Task: estimate the r2SCAN+rVV10 result for the reaction 1/2 Cl2(g) → Cl(surface) on initially bare Pt(111), after adsorbing 11.2 Cl per nm² (0.80 nm² cell) (remark: this method missed its lab check; a rebuilt layer, which a real surface needn't reach; r2SCAN+rVV10's magnetism here may be an artefact).
Answer: mean reaction energy between zero coverage and this coverage -1.31 eV and mean differential reaction energy over the coverage step from 7.5 per nm² to this coverage -0.92 eV

Task: estimate the HSE06//r2SCAN+rVV10 result for the reaction O(surface) + H2S(g) → S(surface) + H2O(g) on initially bare anatase TiO2(101), after replacing 5.2 O per nm² by S (surface area of 1.16 nm² per cell) (remark: not checked against measurements).
Answer: mean reaction energy between zero coverage and this coverage 0.26 eV and mean differential reaction energy over the coverage step from 3.4 per nm² to this coverage 0.28 eV

Q: What does r2SCAN+rVV10 give for the reaction 1/2 Br2(g) → Br(surface) on bare buckled-dimer Ge(100), p(2×2) cell, following bromine adsorption to 9.4 × 10¹⁴ cm⁻² (surface area of 1.28 nm² per cell) (remark: this method missed its lab check on metals; a rebuilt layer, which a real surface needn't reach)?
A: The mean reaction energy between zero coverage and this coverage is -1.59 eV and the mean differential reaction energy over the coverage step from 7.8 per nm² to this coverage is -1.07 eV.

Task: estimate the RPBE//r2SCAN+rVV10 result for the reaction HBr(g) → HBr(surface, split or whole) on otherwise clean, siloxane-terminated (0001) surface of α-quartz SiO2 at an adsorbed HBr coverage of 3.5 nm⁻² (surface area of 1.44 nm² per cell) (remark: not checked against measurements; a rebuilt layer, which a real surface needn't reach).
Answer: mean reaction energy between zero coverage and this coverage -0.43 eV and mean differential reaction energy over the coverage step from 2.8 per nm² to this coverage -0.50 eV

Task: estimate the r2SCAN+rVV10 result for the reaction 1/2 H2(g) → H(surface) on H-covered Cu(100) at a coverage of 3.9 H atoms/nm², starting from the clean surface (surface area of 1.01 nm² per cell) (remark: this method missed its lab check).
Answer: mean reaction energy between zero coverage and this coverage -0.26 eV and mean differential reaction energy over the coverage step from 1.0 per nm² to this coverage -0.25 eV

Q: What does r2SCAN+rVV10 give for the reaction H(surface) + HI(g) → I(surface) + H2(g) on Si0.5Ge0.5(100)-(2×1), one H on each dimer atom, with 3.3 H nm⁻² subsequently substituted by I (surface area of 1.23 nm² per cell) (remark: this method missed its lab check on metals; one random arrangement of the alloy)?
A: The mean reaction energy between zero coverage and this coverage is -0.99 eV and the mean differential reaction energy over the coverage step from 1.6 per nm² to this coverage is -0.98 eV.

Q: What does r2SCAN+rVV10 give for the reaction H(surface) + 1/2 Cl2(g) → Cl(surface) + 1/2 H2(g) on Si(110) with top-site H termination (one H per top Si atom) and 2.4 Cl per nm² substituted for H (surface area of 1.25 nm² per cell) (remark: this method missed its lab check on metals)?
A: The mean reaction energy between zero coverage and this coverage is -1.79 eV.

Q: What does r2SCAN+rVV10 give for the reaction O(surface) + F2(g) → 2 F(surface) + 1/2 O2(g) on F-substituted α-Al2O3(0001) (initially bare, 5.1 O replaced per nm², 2 F per replaced O) (surface area of 1.37 nm² per cell) (remark: not checked against measurements)?
A: The mean reaction energy between zero coverage and this coverage is -5.79 eV.

Q: What does r2SCAN+rVV10 give for the reaction O(surface) + 1/2 S2(g) → S(surface) + 1/2 O2(g) on initially bare wurtzite ZnO(10-10) in which 3.0 O per nm² have been substituted by S (surface area of 1.34 nm² per cell) (remark: not checked against measurements)?
A: The mean reaction energy between zero coverage and this coverage is 0.46 eV.

Q: What does r2SCAN+rVV10 give for the reaction HF(g) → F(surface) + 1/2 H2(g) on F-adsorbed RuAl(110) (θ = 1.0 F/nm², initially adsorbate-free surface) (surface area of 1.00 nm² per cell) (remark: this method missed its lab check; r2SCAN+rVV10's magnetism here may be an artefact)?
A: The mean reaction energy between zero coverage and this coverage is -0.96 eV.

Task: estimate the r2SCAN+rVV10 result for the reaction 1/2 H2(g) → H(surface) on H-adsorbed AlN(10-10) (θ = 13.0 H/nm², initially adsorbate-free surface) (surface area of 0.93 nm² per cell) (remark: not checked against measurements).
Answer: mean reaction energy between zero coverage and this coverage -0.85 eV and mean differential reaction energy over the coverage step from 8.6 per nm² to this coverage -0.75 eV

Q: What does RPBE//r2SCAN+rVV10 give for the reaction O(surface) + 2 HCl(g) → 2 Cl(surface) + H2O(g) on rearranged form of bare monoclinic HfO2(001), after replacing 0.9 O per nm² by 2 Cl each (1.05 nm² cell) (remark: not checked against measurements)?
A: The mean reaction energy between zero coverage and this coverage is -2.08 eV.

Task: estimate the RPBE//r2SCAN+rVV10 result for the reaction 1/2 O2(g) → O(surface) on 4H-SiC(0001), with one H on each top Si atom, after adsorbing 24.4 O per nm² (surface area of 0.98 nm² per cell) (remark: r2SCAN+rVV10 missed its lab check on metals; a rebuilt layer, which a real surface needn't reach; on the hexagonally stacked one of this polytype's two terraces).
Answer: mean reaction energy between zero coverage and this coverage -3.22 eV and mean differential reaction energy over the coverage step from 12.2 per nm² to this coverage -2.65 eV

Task: estimate the RPBE//r2SCAN+rVV10 result for the reaction NH2(surface) + HCl(g) → Cl(surface) + NH3(g) on NH2/NH-terminated a-Si3N4 after NH2 → Cl exchange at 1.7 sites/nm² (rearranged structure) (surface area of 1.16 nm² per cell) (remark: not checked against measurements; its edge-sharing tetrahedra may be unusually reactive; one patch of a glass that a learned potential made).
Answer: mean reaction energy between zero coverage and this coverage -0.50 eV and mean differential reaction energy over the coverage step from 0.9 per nm² to this coverage -0.41 eV

Task: estimate the r2SCAN+rVV10 result for the reaction 1/2 F2(g) → F(surface) on F-adsorbed GaN(10-10) (θ = 18.3 F/nm², initially adsorbate-free surface) (surface area of 0.99 nm² per cell) (remark: not checked against measurements; a rebuilt layer, which a real surface needn't reach).
Answer: mean reaction energy between zero coverage and this coverage -3.33 eV and mean differential reaction energy over the coverage step from 12.2 per nm² to this coverage -3.44 eV

Task: estimate the RPBE//r2SCAN+rVV10 result for the reaction N(g) → N(surface) on N-covered Ru(0001) at a coverage of 7.9 N atoms/nm², starting from the clean surface (surface area of 0.76 nm² per cell) (remark: r2SCAN+rVV10 missed its lab check).
Answer: mean reaction energy between zero coverage and this coverage -5.27 eV

Task: estimate the rev-vdW-DF2//r2SCAN+rVV10 result for the reaction HCl(g) → Cl(surface) + 1/2 H2(g) on initially bare Al(110), after adsorbing 6.7 Cl per nm² (0.90 nm² cell) (remark: r2SCAN+rVV10 missed its lab check).
Answer: mean reaction energy between zero coverage and this coverage -1.43 eV

Task: estimate the RPBE//r2SCAN+rVV10 result for the reaction HI(g) → I(surface) + 1/2 H2(g) on initially bare Ir(111), after adsorbing 1.3 I per nm² (0.76 nm² cell) (remark: r2SCAN+rVV10 missed its lab check).
Answer: mean reaction energy between zero coverage and this coverage -1.30 eV

Q: What does RPBE//r2SCAN+rVV10 give for the reaction O(surface) + 2 HCl(g) → 2 Cl(surface) + H2O(g) on initially bare ZrO2(-111) (monoclinic phase), 0.8 O/nm² exchanged, 2 Cl in for every O out (surface area of 1.33 nm² per cell) (remark: not checked against measurements)?
A: The mean reaction energy between zero coverage and this coverage is -1.37 eV.

Task: estimate the rev-vdW-DF2//r2SCAN+rVV10 result for the reaction 1/2 F2(g) → F(surface) on F-covered W(110) at a coverage of 21.2 F atoms/nm², starting from the clean surface (surface area of 0.85 nm² per cell) (remark: r2SCAN+rVV10 missed its lab check; a rebuilt layer, which a real surface needn't reach).
Answer: mean reaction energy between zero coverage and this coverage -3.63 eV and mean differential reaction energy over the coverage step from 14.2 per nm² to this coverage -3.19 eV

Task: estimate the r2SCAN+rVV10 result for the reaction 1/2 N2(g) → N(surface) on N-covered Mo(100) at a coverage of 5.1 N atoms/nm², starting from the clean surface (surface area of 0.79 nm² per cell) (remark: this method missed its lab check; r2SCAN+rVV10's magnetism here may be an artefact).
Answer: mean reaction energy between zero coverage and this coverage -2.73 eV and mean differential reaction energy over the coverage step from 2.5 per nm² to this coverage -2.82 eV

Task: estimate the HSE06//r2SCAN+rVV10 result for the reaction F(g) → F(surface) on monolayer MoS2, after adsorbing 5.7 F per nm² (1.40 nm² cell) (remark: not checked against measurements; a rebuilt layer, which a real surface needn't reach).
Answer: mean reaction energy between zero coverage and this coverage -2.38 eV

Q: What does r2SCAN+rVV10 give for the reaction OH(surface) + HBr(g) → Br(surface) + H2O(g) on hydroxylated bixbyite In2O3 (111) slab, 3.4 bridging OH per nm², 0.6 OH per nm² replaced by Br (surface area of 1.78 nm² per cell) (remark: not checked against measurements)?
A: The mean reaction energy between zero coverage and this coverage is -1.28 eV.

Q: What does rev-vdW-DF2//r2SCAN+rVV10 give for the reaction HCl(g) → HCl(surface, split or whole) on initially bare MgO(100) surface at HCl coverage of 2.8 nm⁻² (surface area of 1.41 nm² per cell) (remark: not checked against measurements; a rebuilt layer, which a real surface needn't reach)?
A: The mean reaction energy between zero coverage and this coverage is -1.23 eV and the mean differential reaction energy over the coverage step from 0.7 per nm² to this coverage is -1.26 eV.